| Crystal | Symmetry | Functional | Result |
|---|---|---|---|
| monoclinic Pd2RhMg8 | No. 12 | DFT (r2SCAN) | enthalpy of formation -0.39 eV per atom |
| TlCuHfSeS2 | Cmcm | DFT (r2SCAN) | DOS effective mass m_d* of the conduction band 1.7 m0; effective density of states in the conduction band at room temperature 5.4e+19 cm⁻³; gap to the next-higher conduction band 0.00 eV; hole effective mass m_h* 0.59 m0; density of states effective mass of holes 1.3 m0; effective density of states at the valence band edge at room temperature 3.9e+19 cm⁻³ |
| tetragonal TaTiO4 | No. 109 | r2SCAN+U | effective mass of electrons 1.40 m0 |
| Rb2Se3 | Cmc21 | r2SCAN+rVV10 | energy separation between the two highest valence bands 0.09 eV |
| triclinic C14H20N2O10 | No. 2 | r2SCAN+rVV10 | energy separation between the two highest valence bands 1.43 eV |
| cubic CrMn2Ge | No. 216 | DFT (r2SCAN) | spontaneous magnetization 0.74 T; DOS spin polarization at E_F -3 % |
| Mg3Au2In | P4/mmm | DFT (r2SCAN) | plasma energy ħω_p 8.10 eV; root mean square (RMS) electron velocity on the Fermi surface 12.8 ×10⁵ m/s; bulk resistivity × electron mean free path 10.1 ×10⁻¹⁶ Ω m²; lowest Drude plasma frequency 8.00 eV; max. plasma freq. 8.15 eV; ρ_0λ along the best axis 10.0 ×10⁻¹⁶ Ω m² |
| orthorhombic ZrSr2O4 | No. 55 | DFT (r2SCAN) | effective mass of electrons 0.79 m0 |
| cubic FeNaFr2F6 | No. 225 | r2SCAN+U | average iron spin moment with its induced spin polarisation included 5 μB |
| rhombohedral PuMnAg2O6 | No. 148 | DFT (r2SCAN) | calculated E_gap 0.27 eV |
| hexagonal TiZrSc | No. 187 | DFT (r2SCAN) | λ at the reflectance dip 400 nm; minimum reflectance of the dip 53 % |
| pyrite-type osmium ditelluride | - | DFT (r2SCAN) | interband part of Im ε(ω) at a photon energy of 3 eV 17; interband part of Im ε(ω) at a photon energy of 5 eV 17 |
| TiCu2Al3 | Cmmm | DFT (r2SCAN) | volume-normalized absorption cross section of a small nanosphere in water (400–700 nm) 13 μm²/μm³; volume-normalized absorption cross section of a small nanosphere in water (700–1350 nm) 6.1 μm²/μm³ |
| C7H15B10N | P-1 | r2SCAN+rVV10 | E_hull 202 meV/atom; cohesive energy E_c 4.83 eV per atom; crystallographic density D_x 1.27 g/cc |
| monoclinic dipotassium terephthalate (C8H4K2O4) | No. 14 | r2SCAN+rVV10 | shear modulus 9.7 GPa; elastic modulus 25.8 GPa; Poisson ratio (ν) 0.33; crystallographic density D_x 1.91 g/cc; hydrostatic bulk modulus 21.1 GPa; Ranganathan–Ostoja-Starzewski anisotropy index 3.0 |
| orthorhombic ordered CrAs0.25P0.75 | No. 25 | DFT (r2SCAN) | density of states at the Fermi level 0.36 per eV per atom |